First-principles data

Calculations on BaNbSbO6 (space group P312) with r2SCAN yield a B0 of 92 GPa.